Simulation summary

Formula & Space group & Method & Remark & Result \\
\hline
GdPaZr4O12 & C2/m & r²SCAN & the magnetic order is undecided & maximum on-site magnetic moment 6.87 Bohr magnetons; saturation magnetisation μ_0M_s 0.39 T; FM stabilisation energy against the most favourable competing order -1 meV per magnetic atom \\
HfZrCu2GeSi & I4mm & r²SCAN & - & ρ_calc 8.75 g/cm3; formation energy ΔE_cp relative to the most competing phases 6 meV/atom; cohesive energy per atom 5.37 eV per atom; N(E_F) 0.27 per eV per atom \\
Co5Pd10B & I4 & r²SCAN & - & bulk modulus K 172 GPa \\
Hf4ReOs3 (310) surface & Im-3m & r2SCAN+rVV10 & - & surface energy per unit area 3.62 J/m2 \\
KBaLuH6 & P-6m2 & HSE06 & - & computed E_g (direct) 4.25 eV \\
GeSi19C20 (010) surface & Pm & band alignment (HSE06, as a correction to r2SCAN+rVV10) & - & CBM energy above the H⁺/H₂ level at pH 7 (HSE06) 0.99 eV; VBM offset below the O₂/H₂O redox level at pH 7 (HSE06) 0.89 eV; limiting overpotential available for splitting neutral water on the most stable crystal face at the HSE06 level 0.89 eV \\
SrCuZnGaS4 & P31 & r²SCAN & - & bulk modulus K 62 GPa \\
Al4Sb3As & P-43m & DD-RSH-CAM with spin-orbit coupling & - & offset of the lowest direct gap above the band gap calculated with DD-RSH-CAM 0.16 eV \\